DFT results

reconstructed variant of F-bearing amorphous Al2O3, one impact of a neutral 50 eV Ar atom, incident along the normal, aimed at a point 0.1 Å from the highest Al atom, on a line that passes 0.84 Å from F 1.3 Å above the top and 0.10 Å from Al at the top, slab at 0 K, depths below the host's highest atom, negative above it by r2SCAN molecular dynamics (remark: one trajectory, not a mean; a learned potential made the glass) → depth of the projectile (at 0.8 fs) -4.44 Å, depth of the projectile (at 5 fs) -3.79 Å, depth of the projectile (at 9.2 fs) -3.14 Å, depth of the projectile (at 13.4 fs) -2.52 Å, depth of the projectile (at 19 fs) -1.84 Å, depth of the projectile (at 25.6 fs) -1.26 Å
fluorine-terminated silicon (100) in the 2×1 reconstruction (one F at each end of every dimer), one impact of a neutral 50 eV Ar atom, incident at 75° from the normal, on a line that passes 1.24 Å from F 1.5 Å above the top and 0.74 Å from F 1.5 Å above the top, slab at 0 K, depths below the host's highest atom, negative above it by r2SCAN molecular dynamics (remark: one trajectory, not a mean) → depth of the projectile (at 26 fs) -3.31 Å, depth of the projectile (at 30.2 fs) -3.17 Å, depth of the projectile (at 35.5 fs) -3.04 Å, depth of the projectile (at 43.7 fs) -3.05 Å, depth of the projectile (at 61.8 fs) -3.33 Å, depth of the projectile (at 80.1 fs) -3.83 Å